Computed values

Calculations on Au2GaMn (Fm-3m) (on the lattice of MnCu2Ga) with DFT-PBEsol (remark: without LO-TO splitting) yield a highest zone-center phonon frequency of 282 cm-1. Calculations on Ag2PdSn (P4/mmm) with DFT (LDA) (remark: doubtful: the cell and its end members may not have kept one structure) yield an energy of mixing from Pd3Sn and Ag3Sn in the Pm-3m structure of -3.481 meV/atom. Calculations on AgAuCl6 (R-3) with hybrid DFT (HSE06) yield a lowest optical phonon at the zone centre (negative if imaginary) of 54.71 cm⁻¹. Calculations on Cl3CsPb (I4/mcm) with DFT (LDA) yield a computed band gap of 2.12 eV.